DFT results

We ran r2SCAN+rVV10 on cubic Zn4TeSe3 in P-43m, #215 and found that its Se 4p orbital occupancy per atom is 5.2 and its centre of gravity of the occupied Se 4p states with respect to the top of the valence band is -2.72 eV.
We ran r2SCAN on Ti6Mn5Fe in Immm and found that its Ti 3d orbital occupancy per atom is 3.0, its Ti 3d-band center vs. EF (occupied states) is -1.79 eV, its Mn 3d orbital occupancy per atom is 5.9, its Mn 3d-band center vs. EF (occupied states) is -1.93 eV, its Fe 3d orbital occupancy per atom is 6.9 and its Fe 3d-band center vs. EF (occupied states) is -1.99 eV.